| crystal | case | functional | remark | result |
|---|---|---|---|---|
| amorphous InGaZnO4 with a low mass density of 5.53 g cm⁻³ | O atom (bonded to 1 In, 1 Ga and 2 Zn; 3.18 Å from the defect) at interstitial H (charge -1; as H on metal; nearest metals Ga at 1.5 Å, Ga at 2.7 Å, Ga at 2.8 Å, Ga at 3.2 Å and Zn at 3.3 Å) | HSE06 on r²SCAN geometries | such values missed their lab check; a learned potential made the glass; usually not the lowest form at this charge; includes a lasting rearrangement of the glass | ¹⁷O NMR quadrupolar coupling parameter C_Q -2.74 MHz |
| amorphous GaZnO_x (Ga/Zn = 2/1) | O atom (bonded to 3 Ga at 1.88 Å), defect-free, quenched sample 3 | r²SCAN | such values missed their lab check; a learned potential made the glass | ¹⁷O NMR quadrupolar coupling parameter C_Q 5.81 MHz; asymmetry ηQ of the quadrupole coupling tensor 0.30 |
| amorphous In-Ga-Zn oxide (In:Ga:Zn = 2:1:3) | O atom (bonded to 2 In and 1 Zn; 2.46 Å from the defect) at an O vacancy with two H 3.6 and 3.9 Å away (charge +2; as one H on metal and a hydroxyl; the missing O was bonded to 1 In and 3 Zn; the metals nearest to the vacant site are Zn at 1.7 Å, Zn at 2.2 Å, Zn at 2.2 Å, In at 2.5 Å and Zn at 3.0 Å) | r²SCAN | such values missed their lab check; a learned potential made the glass | ¹⁷O NMR quadrupolar coupling parameter C_Q 5.47 MHz; asymmetry ηQ of the quadrupole coupling tensor 0.64 |
| amorphous In-Ga-Zn oxide (In:Ga:Zn = 5:1:6) | O atom (neighbours Zn at 2.00 Å (which has 4 O), In at 2.09 Å (4 O), Zn at 2.11 Å (4 O), In at 2.30 Å (6 O); 2.69 Å from the defect) at an O vacancy (charge +2; the missing O was bonded to 2 In and 2 Zn; nearest metals Zn at 2.1 Å, In at 2.2 Å, In at 2.3 Å, Zn at 2.4 Å and Zn at 3.2 Å) | r²SCAN | such values missed their lab check; a learned potential made the glass; the sign means little, as η is near 1 | ¹⁷O NMR quadrupolar coupling parameter C_Q 3.03 MHz; asymmetry ηQ of the quadrupole coupling tensor 0.89 |